Calculated properties

Calculations on SrAs2O6 [P-31m] with r²SCAN yield a shear modulus of 66 GPa and a Young's modulus of 168 GPa. Calculations on CeB3C [P4/mbm] with PBE yield a shear modulus of 184.2 GPa and a Young's modulus of 427 GPa.